## AuIr2Ta2 (P4/mbm)
vdW-DF3-opt2 results
remark: doubtful: it includes the strain energy of another functional's geometry
formation energy: -0.4 eV per atom

## Ti4N3 (I4/mmm)
HSE12 results
density of states within about 0.4 eV of the Fermi level: 0.365 states/eV per atom

## CoFe2 (11-20) (P-3m1), film 7.9 angstroms in thickness
r2SCAN+rVV10 results
net magnetic moment: 2.5 μB per atom

## BiSc2SbTe6 (Pm)
HSEsol results
calculated band gap: 1.0 eV

## SrMgAu2Ge2 (P-3m1), (11-20) surface, 8.9 Å film
DFT-HSE06 results
work function: 3.9 eV

## NiBa3Sb2O9 (P-3m1), Sn incorporated on the Sb sublattice, on 1 of 4 sublattice sites
DFT-r2SCAN results
remark: doubtful: the moment doesn't fit the electron count, so bands are partly filled on this k-mesh
net spin moment of the cell: 3.171 μB
largest spin moment on one atom: 1.736 μB

## GaHg2AgTe4 (I-42m), Sb incorporated on the Te sublattice, on 1 of 16 sublattice sites
DFT-HSE06 results
calculated widest gap near the Fermi level: 0.456 eV
calculated gap between filled and empty levels: 0.000 eV

## ScZrRuCo (P4mm), (110) surface, 4.5 Å film
DFT-HSE06 results
remark: doubtful
largest spin moment on one atom: 1.745 μB

## NiCoMo2Ti4 (I4/mmm)
EAM (force field) results
shear modulus (Hill average): 59.04 GPa
Young's modulus (Hill average): 155.4 GPa
highest zone-centre vibration of the computed cell: 280.6 cm⁻¹
Poisson's ratio (Hill average): 0.317
longitudinal speed of sound in a polycrystal: 5.731 km/s
transverse speed of sound in a polycrystal: 2.970 km/s

## La2YScO6 (P-6m2)
MACE-MPA-0+D3(BJ) (machine-learned potential) results
shear modulus (Hill average): 33.73 GPa
Young's modulus (Hill average): 91.58 GPa
elastic constant C11: 150.7 GPa
elastic constant C12: 104.6 GPa
elastic constant C13: 46.38 GPa
elastic constant C33: 277.4 GPa

## ordered ZnS0.125Te0.875 (R3m), neutral Te-site vacancy (site 6 of 7), 48 atoms per supercell, pure elements as reference
BEEF-vdW results
remark: doubtful: it includes the strain energy of another functional's geometry
formation energy: 2.5 eV

## Sn2AuCu5 (Amm2)
BLYP results
remark: doubtful: it includes the strain energy of another functional's geometry
formation energy: 0.2 eV per atom

## CuRuTa (I4mm), Pt incorporated on the Ru sublattice, on 1 of 9 sublattice sites
optPBE-vdW results
density of states within about 0.4 eV of the Fermi level: 0.644 states/eV per atom

## Zr3Rh2PdAl3 (P-62m), (10-10) surface, 6.2 Å film
rev-vdW-DF2 results
remark: doubtful: it includes the strain energy of another functional's geometry
surface energy: 2.2 J/m²

## NbV2C (Cmcm)
optB88-vdW results
density of states within about 0.2 eV of the Fermi level: 0.524 states/eV per atom

## BaSr2In3 (P4/mmm)
DFT (LDA) results
remark: doubtful: it includes the strain energy of another functional's geometry
formation energy: -0.5 eV per atom

## Ba2MnN4 (Fmmm)
DFT-r2SCAN results
remark: doubtful: two programs disagree under PBEsol
mean distance to the nearest neighbour: 2.206 Å

## B2 NiAl (Pm-3m), Cr substituting for Ni, 12.5% Cr
r2SCAN+SOC results
density of states within about 0.4 eV of the Fermi level: 0.403 states/eV per atom
net spin moment of the cell: 1.621 μB
largest spin moment on one atom: 1.811 μB
largest orbital moment on one atom, in size: 0.011 μB

## Co5Fe3 (R-3m), neutral Co-site vacancy (next to 8 Co), 32-atom supercell, Fe-rich conditions
r2SCAN+rVV10 results
formation energy: 1.6 eV

## LaNi2In (R-3m), (10-10) surface, 7.7 Å film
DFT-PBEsol results
surface energy: 1.1 J/m²

## ordered Ga0.375Al0.625P (R3m), neutral Ga-site vacancy (site 3 of 3), 48-site supercell
HLE16 results
largest spin moment on one atom: 0.420 μB

## CdCa2I6 (C2/m), neutral I-site vacancy (next to 2 Ca and 1 Cd), 27-site supercell
r2SCAN+D3(BJ) results
calculated widest gap near the Fermi level: 1.458 eV
calculated gap between filled and empty levels: 0.498 eV

## NiCo3 (100) (I4/mmm), film 7.0 angstroms in thickness
DFT-r2SCAN results
surface energy: 2.6 J/m²

## NiPt4Fe5 (Pmmm)
DFT-PBEsol results
lowest optical phonon at the zone centre (negative if imaginary): 43.49 cm⁻¹

## Al3NiNb2 (P6_3/mmc), neutral Al-site vacancy, 36-site supercell
DFT-PBEsol results
density of states within about 0.4 eV of the Fermi level: 0.612 states/eV per atom

## ZrTeHI, Se incorporated on the Te sublattice in a sheet, on 1 of 9 sublattice sites
DFT-PBEsol results
remark: doubtful
ionization potential: 4.3 eV

## AlNi2Hf2Sb (I-42d)
DFT-PBEsol results
remark: doubtful
hole mass (harmonic mean over directions): 0.657 m_e

## cesium octahydridotriborate (Cmcm), neutral B-site vacancy (3-fold site), 72-site supercell
DFT-PBEsol results
remark: doubtful: the result may have an error that comes from the set-up or the analysis
mean outward shift of the defect site's first shell of neighbours: -0.452 Å

## NiCrSrP2 (I-4m2), Co incorporated on the Cr sublattice, on 1 of 5 sublattice sites
DFT (LDA) results
density of states within about 0.4 eV of the Fermi level: 0.593 states/eV per atom

## ordered Y2Si0.5Ge0.5S (I-4m2), P incorporated on the Ge sublattice, on 1 of 4 sublattice sites
r2SCAN+SOC results
density of states within about 0.4 eV of the Fermi level: 0.157 states/eV per atom

## MnMoV6 (P4/mmm)
DFT-r2SCAN results
volume: 13 Å³ per atom

## LaSrNaBr6 (P3), neutral Br self-interstitial, 27-site supercell
DFT-PBEsol results
net spin moment of the cell: 1 μB
largest spin moment on one atom: 0.471 μB